We ran DFT-r2SCAN on the (100) facet of Ba3SiCl2 in Immm (4.7 Å thin film) and found that its calculated Eg (direct) is 0.410 eV.
We ran DFT-PBEsol on neutral interstitial Hf (Hf_{i}) in Bi2Pt2HfMg in Fdd2 (24-atom supercell, referenced to the pure elements) and found that its ΔEf is 2.2 eV.
When Li replacing Nb (Li_{Nb}) in L10 IrNb (1/16 substitution) is calculated with DFT-r2SCAN, the mean density of states in a window of roughly ±0.4 eV centred on EF is 0.784 states/eV per atom.
We ran DFT-PBEsol on the (110) surface of Rh5Cu in P4/mmm (7.6 Å film) and found that its surface formation energy is 2.7 J/m2.